With optB88-vdW//rev-vdW-DF2, we obtain for the reaction Al(CH3CH(CH2)CH3)* + H* → Al* + CH3CH(CH3)CH3* on Al-terminated D023-ZrAl3(110) (remark: this method puts whole depositions too far uphill) a reaction energy with each species adsorbed separately of -0.15 eV.
With DFT-r2SCAN, we obtain for a pair made of a silicon vacancy defect and a phosphorus dopant on a silicon site in 4H-CSi (space group #186) (4H polytype, charge -1, Cs symmetry, local vibrational mode: the highest of 2, mainly a stretch of C-P) a harmonic frequency of 1026 cm^-1 and a harmonic LVM frequency ω with ¹³C instead of ¹²C at one C neighbor 1.70 Å from the defect P atom of 997 cm^-1.
Calculations on a pair made of a native gallium interstitial and a calcium dopant on a gallium site in monoclinic Ga$_{2}$O$_{3}$ (charge +1, spin 1/2, on the Ga site with 6 O at a mean 2.00 Å, about C1 symmetry, nucleus: O with 3 Ga at 1.86 to 1.99 Å, 2.96 Å from the atom with the most spin) with DFT-HSE06 (remark: this charge is never the stable one) yield an isotropic ¹⁷O HFCC of -87.5 MHz, a ¹⁷O dipolar hyperfine coupling T (A∥ = a$_{iso}$ + 2T) of -13.5 MHz, an oxygen-17 quadrupole coupling constant (QCC) of 5.77 MHz, a quadrupole asymmetry parameter of 0.27, a local spin population from Voronoi analysis of 0.088 electrons and a s-projected spin magnetization within the atom's PAW sphere of 0.010 electrons.
With r2SCAN + harmonic transition-state theory, we obtain for interstitial chlorine diffusion in cubic Au (space group #225) (p(HCl) = p(H$_{2}$) = 1 bar, assuming a dilute solution and no compound formation) (remark: not checked against measurements; the small cell strains the interstitial, raising its energy; the small cell strains the saddle, raising its energy; the barrier differs much at the rougher settings that chose the path) a log₁₀ of the permeability Φ (atoms m⁻¹ s⁻¹) at 100 °C of -40.2, a log₁₀ of the permeability Φ (atoms m⁻¹ s⁻¹) at 400 °C of -14.2 and a log₁₀ of the permeability Φ (atoms m⁻¹ s⁻¹) at 800 °C of -2.1.